- orthorhombic Y3GaC3 (Pmma): DFT-r2SCAN bulk modulus 88 GPa
- monoclinic La2Cu2Ge (C2/m): DFT-r2SCAN bulk modulus 58 GPa
- monoclinic ErMoO4Cl (C2/m): DFT-r2SCAN bulk modulus 83 GPa
- tetragonal HfH2: DFT-r2SCAN bulk modulus 154 GPa
- trigonal BaMgPt2Ga2 (P-3m1): DFT-r2SCAN bulk modulus 79 GPa
- rhombohedral NaLi3BaB6O12 (R-3): DFT-r2SCAN bulk modulus 67 GPa
- trigonal LaPdPt2Al2 (P-3m1): DFT-r2SCAN bulk modulus 124 GPa
- LaMg4Pd (Pmma): DFT-r2SCAN bulk modulus 48 GPa
- rhombohedral MgSc2HfO6 (R3): DFT-r2SCAN bulk modulus 175 GPa
- monoclinic Ca3GaAl3 (C2/m): DFT-r2SCAN bulk modulus 44 GPa
- tetragonal ErNi9In2 (P4/mbm): DFT-r2SCAN bulk modulus 159 GPa
- Mg3Cd (P63/mmc): DFT-r2SCAN bulk modulus 46 GPa